According to LDA, CdGeI4 (Pm) has a CBM effective mass of 0.56 m0.

At the PBE level, ScYAlN3 (Cc) shows a CBM effective mass of 0.90 m0.

At the LDA level, In4Ga2AsP5 (Cm) shows a CBM effective mass of 0.05 m0.

According to PBE, Y3BiO4S2 (Amm2) has a CBM effective mass of 1.05 m0.

At the optB88-vdW level, ZrSnS4 (Imma) shows a CBM effective mass of 0.28 m0.

According to r²SCAN+rVV10, SiGe5N8 (I-4) has a CBM effective mass of 0.26 m0.

According to optB86b-vdW, Li4SiGeO6 (Cm) has a CBM effective mass of 0.58 m0.

At the LDA level, Sn2SeO3 (R-3m) shows a CBM effective mass of 0.28 m0.

According to PBEsol, a sheet of ZrSn2Se6 (remark: doubtful: the gap is so narrow that the bands may be inverted) has a CBM effective mass of 0.43 m0.

According to PBEsol, HfWN2O2 (Pc) (remark: doubtful) has a CBM effective mass of 0.94 m0.

At the GLLB-SC level, a sheet of boron nitride (Fmm2) (3 layers) shows a CBM effective mass of 0.48 m0.

At the PBEsol level, Be3Zn3Se3TeS2 (P31m) shows a CBM effective mass of 0.45 m0.

At the LDA level, YTaCl8 (P2) shows a CBM effective mass of 2.29 m0.

At the PBE level, Zr2SnGeO8 (I-42m) shows a CBM effective mass of 0.45 m0.

According to r²SCAN+D3(BJ), a sheet of Hf3SSe5 (R3) (1 layer) has a CBM effective mass of 0.38 m0.

At the GLLB-SC level, Zn2SnGeN4 (Pc) shows a CBM effective mass of 0.14 m0.

According to PBEsol, Hf2GeSiO8 (I-4) has a CBM effective mass of 1.22 m0.

At the LDA level, Ca2MgCdSi4O12 (C2) shows a CBM effective mass of 0.44 m0.

According to LDA, In5GaAl2P6Sb2 (Fmm2) (remark: doubtful: the gap is so narrow that the bands may be inverted) has a CBM effective mass of 0.04 m0.

According to PBE+D3(BJ), InGaSSe (P3m1) has a CBM effective mass of 0.13 m0.

According to PBEsol, SrCaTiSnO6 (I-4) has a CBM effective mass of 0.75 m0.

According to GLLB-SC, MgZnTe2 (P-4m2) has a CBM effective mass of 0.16 m0.

According to mBJ, Mg3CdZn4O8 (R-3m) has a CBM effective mass of 0.34 m0.

At the PBEsol level, CdHgZn2Se2S2 (Pm) shows a CBM effective mass of 0.06 m0.

According to PBE, Ga2Al2SbAs3 (Cm) has a CBM effective mass of 0.05 m0.

At the LDA level, Cs3RbO2 (R-3m) shows a CBM effective mass of 0.34 m0.

According to SCAN, CsKAg2TiTe4 (Pma2) has a CBM effective mass of 1.03 m0.

At the rev-vdW-DF2 level, a sheet of tin(II) oxide (Pmn2_1) (3 layers) shows a CBM effective mass of 0.36 m0.

According to PBE, Cs2NaAgF6 (I4/mmm) has a CBM effective mass of 3.36 m0.

According to PBE+D3(BJ), SnPtS4 (P2/m) has a CBM effective mass of 0.47 m0.

At the LDA+U level, Zr2TiSnO8 (I-4m2) shows a CBM effective mass of 0.80 m0.

According to PBE, Hf2SnSiO8 (Pm) has a CBM effective mass of 0.44 m0.